Simulation summary

Crystal	Symmetry	Case	Method	Remark	Result
tetragonal ordered Ge₀.₈Si₀.₂	No. 141	neutral Ge vacancy (V_Ge) (next to 4 Ge), simulation box of 50 atoms	WC	-	calculated gap between filled and empty levels 0.000 eV
orthorhombic NaBa₂Ni₃O₆	No. 69	-	HISS	-	calculated gap between filled and empty levels 2.770 eV; largest spin moment on one atom 0.906 μB
CaAl2O4	P21/m	H substituting for O (site 3 of 4), 6.25% H	evGW0@r2SCAN	doubtful	calculated gap between filled and empty levels 2.290 eV
MgAl2Se4	I-42m	As substituting for Se, 1 in 20	HSE	-	calculated gap between filled and empty levels 1.666 eV; net spin moment of the cell 1 μB; largest spin moment on one atom 0.425 μB
monoclinic Rb₂ThAg₂Se₄	No. 12	Sb on the Se site (Sb_Se) (4-fold site), dopant: Sb, 12.5%	HSE	-	calculated gap between filled and empty levels 0.000 eV
rhombohedral ordered Sn₀.₂Si₀.₈C	No. 160	P on the Si site (P_Si) (site 1 of 4), dopant: P, 25%	WC	-	calculated gap between filled and empty levels 0.000 eV
Ge5Si3	P-4m2	P substituting for Ge (site 3 of 3), 1 in 20	HSE	-	calculated gap between filled and empty levels 0.000 eV
orthorhombic BeHg₃Se₂Te₂	No. 25	Sb on the Se site (Sb_Se) (next to 4 Hg), 1 out of 8	r²SCAN	-	calculated gap between filled and empty levels 0.000 eV
orthorhombic HfTe₅ (hafnium pentatelluride)	No. 63	-	HSE	-	calculated gap between filled and empty levels 0.000 eV
monoclinic ordered Sn₀.₁₂₅Si₀.₃₇₅Ge₀.₅	No. 6	P on the Ge site (P_Ge) (site 6 of 8), 1 out of 16	r2SCAN+SOC	-	calculated gap between filled and empty levels 0.000 eV
2H-SiC	P63mc	Rh substituting for Si, 1 in 36	HSE	-	calculated gap between filled and empty levels 0.000 eV
chalcopyrite ZnGeSb₂	-	Cd on the Zn site (Cd_Zn), 1 out of 8	r²SCAN	-	calculated gap between filled and empty levels 0.074 eV
huanzalaite (magnesium wolframate)	-	Cu on the Mg site (Cu_Mg), dopant: Cu, 12.5%	GGA-PBEsol	-	calculated gap between filled and empty levels 0.186 eV
Ag3AuSe2	I4132	Pb substituting for Au, 1 in 4	mBEEF	-	calculated gap between filled and empty levels 0.000 eV
M-type LuTaO4	C2/c	Ni substituting for Ta, 1 in 4	CAM-B3LYP	-	calculated gap between filled and empty levels 3.648 eV; net spin moment of the cell 1 μB; largest spin moment on one atom 0.475 μB
RhCo3Sb12	R-3	-	GGA-PBEsol	-	calculated gap between filled and empty levels 0.093 eV